[LAK on r2SCAN geometries] InGaZnO4 quenched into the amorphous state at 270 K ps⁻¹, O atom (bonded to 1 In, 1 Ga and 2 Zn at 1.91 to 2.29 Å), quenched, defect-free, sample ID 8 (remark: such values missed their lab check; a learned potential made the glass): oxygen-17 quadrupolar coupling C_Q = -4.22 MHz